r2SCAN gives an In atom (bonded to 5 O; to 6 O without the defect; 3.89 Å from the defect) at interstitial H (charge -1; as H on metal; nearest metals Ga at 1.6 Å, In at 2.0 Å, Ga at 2.9 Å, Ga at 3.1 Å and Ga at 3.1 Å) in amorphous InGaZnO4 of low density (5.24 g/cm³) (remark: not checked against measurements; a learned potential made the glass; usually not the lowest form at this charge; without the cell's charged background, about 0.2 eV higher per unit of positive charge; with the core hole its sign may differ) an In 1s XPS binding energy shift (initial-state approximation) referenced to the mean of all In sites in the defect-free film of -0.01 eV and a defect-induced initial-state shift in the In 1s binding energy of the same atom of -0.05 eV.